Formula  Space group  Theory  Result
orthorhombic CdHgZnTe3  Imm2, No. 44  GLLB-SC  effective mass of electrons 0.04 mₑ
trigonal Fe3CoPtNi  P3m1, No. 156  LDA  highest spin moment of any atom 2.426 μ_B
tetragonal Na2ScBiSb  P4/nmm, No. 129  PET-OMAD-S (machine-learned potential)  atomic volume 30.0 A^3/atom
monoclinic ScRh3Co3P4  Pm, No. 6  LDA  DOS within ~0.4 eV of E_F 0.588 states/eV per atom